We ran PET-OMAD-S (machine-learned potential) on Sn₂SiGe₃ (space group Cm) and found that its E_form is 0.05 eV per atom.

We ran vdW-DF on HfMnAu₄ (space group P4/mmm) (pressurized to 8 GPa) and found that its theoretical bandgap energy is 0.00 eV.

When Ta₂W₂Co (space group I4/mmm) is calculated with HSE06 (remark: not the ground state; without LO-TO splitting), the top zone-centre optical mode is 218 1/cm.

When K₄OBrI (space group I4mm) is calculated with LDA (remark: doubtful: it includes the strain energy of another functional's geometry), the E_form is -1.62 eV per atom.

We ran r2SCAN on Ga₂SiO₅ (space group Pnnm) and found that its frequency of the highest optical mode at Γ in the computed cell is 1064 1/cm.

We ran DD-RSH-CAM on Ba₃Sb₂ (space group P3̄m1) (keeping the Ba₃Bi₂ lattice) and found that its theoretical lowest direct band-gap energy E_dir is 1.300 eV.

When CsSbCl₆ (space group R3̄) (under biaxial strain of +2.4% in the (0001) plane) is calculated with r²SCAN+D3(BJ)-ATM, the min. optical phonon freq. at Γ (imag. as negative) is 38.23 1/cm, the one-third of the trace of the high-frequency dielectric tensor is 2.881, the mean long-wavelength refractive index is 1.697 and the birefringence n_∥ − n_⊥ relative to the optic axis is 0.033.

When NiTaP₂ (space group P6₃/mmc) is calculated with r2SCAN, the E_form is -0.75 eV per atom.

When BiSBr (space group P2₁/m) (under biaxial strain of +1.6% in the (100) plane) is calculated with rVV10, the E(ε) − E(0) is 1.799 meV per atom and the mean in-plane stress σ_∥ (positive = tensile) is 0.573 GPa.

When TlLiCu₂Br₄ (space group I222) is calculated with HSE06, the E_form is -0.93 eV per atom.

We ran r2SCAN on AlPS₂TeSe (space group P1) ((2+2) SL) and found that its cell volume per atom is 27.0 Å³ per atom.

We ran HISS on ZnTiF₆ (space group Fm3̄m) and found that its theoretical bandgap energy is 7.79 eV.

We ran LDA on Ga₂InSb₂ (space group P3̄m1) and found that its near-Fermi-level density of states (DOS, window half-width ≈ 0.2 eV) is 0.381 states/eV per atom.

In the lab, unstrained GeTe (R3m) shows an optical gap of 0.5 eV. We ran HSE06 on α-GeTe (under biaxial strain of -0.8% in the (101̄0) plane) and found that its theoretical bandgap energy is 0.68 eV.

We ran r2SCAN on Sr3SiO (space group Imma) and found that its hole conductivity effective mass (directional harmonic mean) is 0.138 m_e.

We ran PBEsol on Ti₂Sn (space group P6₃/mmc) (pressurized to 8 GPa) (remark: doubtful: the average over energy may be far from the value at the Fermi level itself, and can even change the other way) and found that its near-Fermi-level density of states (DOS, window half-width ≈ 0.2 eV) is 0.538 states/eV per atom.

When ScTiNbAu (space group P4mm) is calculated with r2SCAN (remark: doubtful), the mean carrier speed at the Fermi energy is 3.143 10⁵ m/s.

We ran HSE06 on FeNi₃Al₄ (space group P4/mmm) and found that its theoretical bandgap energy is 0.00 eV.

When Rh₂PtCu₂Al₃ (space group Cmm2) is calculated with PET-MAD-S 1.6 (machine-learned potential), the Hill-averaged shear modulus G_H is 56.50 GPa, the aggregate Young's modulus Y (VRH) is 152.3 GPa, the VRH Poisson's ratio is 0.348, the longitudinal wave velocity of the polycrystalline aggregate is 5.089 km/s, the polycrystalline transverse sound velocity is 2.456 km/s and the Θ_D (elastic) is 345.2 K.

When chalcopyrite AgAlTe₂ (under biaxial strain of -1.6% in the (110) plane) is calculated with r2SCAN, the min. optical phonon freq. at Γ (imag. as negative) is 29.13 1/cm, the one-third of the trace of the high-frequency dielectric tensor is 7.597 and the mean long-wavelength refractive index is 2.756.

We ran optB88-vdW on In₂ZrF₆ (space group P3̄m1) and found that its min. optical phonon freq. at Γ (imag. as negative) is 35.62 1/cm.

We ran PBEsol on CuAl3 (space group Pm-3n) and found that its near-Fermi-level density of states (DOS, window half-width ≈ 0.2 eV) is 0.399 states/eV per atom.

When BaMg₂O₃ (space group Immm) is calculated with HSE06, the lattice parameter a is 3.577 angstrom, the lattice constant b is 4.173 angstrom, the cell parameter along the c axis is 10.59 angstrom, the crystal density is 4.917 g/cm³ and the mean nearest-neighbour (NN) spacing is 2.151 angstrom.

We ran HSE06 on Sc₂HfCu (space group P4/mmm) (remark: without LO-TO splitting) and found that its top zone-centre optical mode is 181 1/cm.

We ran HSE06 on Au3In (space group Pmmn) (-1.5% biaxial strain in the (001) plane) and found that its theoretical bandgap energy is 0.00 eV.

When Ba₄AsI₅ (space group C2/m) (keeping the Pb₄AsI₅ lattice) is calculated with HSE06, the theoretical lowest direct band-gap energy E_dir is 1.813 eV.

We ran r2SCAN on NbSi₅C₆ (space group P3m1) and found that its cell volume per atom is 11.0 Å³ per atom.

When HfTi₂Pt₄Sb₄ (space group I4̄2m) is calculated with PET-MAD-S 1.6 (machine-learned potential), the bulk modulus B is 104 GPa.

When BaGa (space group R3̄m) (under uniaxial strain of -3% in the [112̄0] direction) is calculated with HSE06, the E(ε) − E(0) is 6.169 meV per atom and the uniaxial stress (+ tensile, − compressive) is -1.894 GPa.

We ran r²SCAN+SOC on WRu2Ir (space group Ama2) and found that its E_form is -0.22 eV per atom.

When TiNbCu₃Al (space group Amm2) is calculated with HSE12s, the theoretical bandgap energy is 0.00 eV.

When TaIr₄Al₅ (space group P4/mmm) is calculated with PBEsol, the elastic modulus C33 is 308.3 GPa, the elastic modulus C44 is 141.2 GPa, the VRH Poisson's ratio is 0.271, the longitudinal wave velocity of the polycrystalline aggregate is 5.440 km/s, the polycrystalline transverse sound velocity is 3.048 km/s and the Θ_D (elastic) is 419.5 K.